| Compound | System | Method | Remark | Core-level C 1s binding-energy shift (relative to C bonded to H, 2 C and Fe in gaseous FeCp2) [eV] |
|---|---|---|---|---|
| α-cristobalite SiO2(101) with 4.9 single silanols per nm² | C atom (in C5H5FeO3; bonded to H, O and 2 C; one of 2 alike) of the adsorbed product of the step O-Fe(C5H5)* + O3 → O-Fe(C5H5O3)* (earlier: FeCp2 binds at O-H and loses Cp as CpH), coverage 0.61 per nm² | PBEsol ΔSCF on r2SCAN+rVV10 geometries | not checked against measurements; the product may have lower forms; less sure, as electrons probably drifted into a level that the hole pulls down | 1.86 |